DFT results

| compound | case | method | remark | Bader charge on the attacked Si atom [e] | Bader charge on the leaving C atom [e] |
|---|---|---|---|---|---|
| amorphous hydrogenated silicon carbonitride (a-SiCN:H) containing 39 at.% hydrogen (Si36N22C28H54 model) | reaction Si-CH3 + HCl → Si-Cl + CH4 of one molecule with one Si-CH3 bond, at one 1.87 Å bond picked as typical, with the attacked Si bonded to 4 C, and the leaving C to 3 H and 1 Si at angles of 111°, 111° and 112° to the bond, before the molecule comes | r²SCAN+rVV10 | the glass is a bond-switching model | 2.82 | -0.73 |